Calculated properties

DFT-PBE run on 2H-SiC [P63mc], started as wurtzite (remark: doubtful: it includes the strain energy of another functional's geometry) finished: E − E(R3m) = -640.5 meV atom⁻¹